{"formula": "GaPdMg2", "sg": "F-43m, No. 216", "xc": "DFT-r2SCAN", "magnetization M [μB per atom]": 0.00}